{"formula": "Co3PO4F3", "sg": "R3", "xc": "DFT-PBE", "largest spin moment on one atom [μB]": 2.577}
{"formula": "CuIn2GeO6", "sg": "P-6m2", "case": "+3% biaxial strain in the (11-20) plane", "xc": "PBEsol+D3(BJ)", "largest spin moment on one atom [μB]": 0.582}
{"formula": "O3-type sodium chromium disulfide", "sg": "R-3m", "xc": "DFT-r2SCAN", "largest spin moment on one atom [μB]": 2.848, "experimental value": "ordered moment = 2.48 μB (for Cr, powder neutron diffraction)"}
{"formula": "IrVO3", "sg": "R3c", "xc": "SCAN", "remark": "not the ground state", "largest spin moment on one atom [μB]": 1.829}
{"formula": "TaVNi", "sg": "Amm2", "xc": "DFT-PBE", "largest spin moment on one atom [μB]": 0.000}
{"formula": "Ba4RuCrO8", "sg": "P4/mmm", "xc": "DFT-r2SCAN", "largest spin moment on one atom [μB]": 2.520}
{"formula": "Rb2TaVO6", "sg": "C2/m", "xc": "DFT-r2SCAN", "largest spin moment on one atom [μB]": 0.000}
{"formula": "Ba2Mn3F10", "sg": "C2/m", "xc": "PBE+U", "largest spin moment on one atom [μB]": 4.670}
{"formula": "NiAlF5", "sg": "C2/m", "case": "-0.8% biaxial strain in the (001) plane", "xc": "DFT-PBEsol", "largest spin moment on one atom [μB]": 1.696, "energy relative to the unstrained cell [meV/atom]": 1.818, "mean in-plane stress, positive in tension [GPa]": -2.436}
{"formula": "lithium vanadium disulfide (LiVS2)", "sg": "C2/m", "xc": "DFT-r2SCAN", "largest spin moment on one atom [μB]": 1.747}
{"formula": "MnVO3", "sg": "R-3", "case": "at 6 GPa", "xc": "HSEsol", "largest spin moment on one atom [μB]": 3.959}
{"formula": "TaCr3O8", "sg": "Pc", "xc": "DFT-r2SCAN", "largest spin moment on one atom [μB]": 2.670}
{"formula": "cobalt(II) chloride (CoCl2)", "case": "2D form", "xc": "DFT (LDA)", "largest spin moment on one atom [μB]": 2.401}
{"formula": "Ba3Sr2Mn5O15", "sg": "P-3m1", "xc": "DFT-r2SCAN", "largest spin moment on one atom [μB]": 2.790}
{"formula": "Co6OF11", "sg": "Amm2", "xc": "DFT-r2SCAN", "largest spin moment on one atom [μB]": 2.960}
{"formula": "LiCrF5", "sg": "P21/c", "xc": "PBE+U", "largest spin moment on one atom [μB]": 2.010}
{"formula": "BaMnO2", "sg": "R-3m", "xc": "DFT-PBE", "largest spin moment on one atom [μB]": 4.451}
{"formula": "EuCo4C", "sg": "P6/mmm", "xc": "PBE+U", "largest spin moment on one atom [μB]": 6.720}
{"formula": "Na2CuF4", "sg": "P2_1/c", "xc": "SCAN", "largest spin moment on one atom [μB]": 0.774}
{"formula": "Na2Cr2O3F2", "sg": "C2/m", "xc": "PBE+U", "largest spin moment on one atom [μB]": 2.920}
{"formula": "EuIr4B4", "sg": "P4_2/n", "xc": "PBE+U", "largest spin moment on one atom [μB]": 6.670}
{"formula": "PbMnI4", "sg": "R-3m", "case": "+0.5% biaxial strain in the (0001) plane", "xc": "LDA+U", "largest spin moment on one atom [μB]": 4.553}
{"formula": "CsVMo2O8", "sg": "P-3m1", "case": "at 8 GPa", "xc": "DFT-r2SCAN", "largest spin moment on one atom [μB]": 1.516}
{"formula": "MnZnS2", "sg": "Cm", "xc": "RPBE", "largest spin moment on one atom [μB]": 4.040}